Task: estimate the DFT-r2SCAN result for NiAs-type barium monoxide (uniaxial ε_[1-100] = +2.4%, ε⊥ = 0).
Answer: average nearest-neighbor distance 2.749 Å, minimum distance from Ba to its nearest neighbors 2.749 Å and longest Ba–neighbour distance in the first coordination sphere 2.789 Å

Q: What does TASK give for Fr2KH3 [I4/mmm, #139]?
A: The effective mass of electrons is 0.53 m₀.